| crystal | space group | method | remark | E$_{f}$ [eV per atom] |
|---|---|---|---|---|
| orthorhombic Ta$_{2}$NbCN$_{2}$ | #44 | SevenNet-0 (machine-learned potential) | - | -0.71 |
| monoclinic Ga$_{2}$GeTe$_{4}$ | #12 | LDA | - | -0.12 |
| cubic MgInBi intermetallic | #216 | PBEsol | - | -0.08 |
| Ca2CoNi2 | C2/m | r²SCAN | not the ground state | -0.01 |
| monoclinic MgHg$_{2}$ZnTeS$_{3}$ | #8 | PET-OMat-S (machine-learned potential) | - | -0.54 |
| orthorhombic vanadium molybdenum silicide (V$_{3}$MoSi$_{2}$) | #42 | LDA | doubtful: it includes the strain energy of another functional's geometry | -0.42 |
| cubic MgCuPtAl intermetallic | #216 | r²SCAN+SOC | doubtful: it includes the strain energy of another functional's geometry | -0.64 |
| orthorhombic beryllium cadmium zinc selenide (BeCdZn$_{2}$Se$_{4}$) | #25 | r²SCAN | - | -0.81 |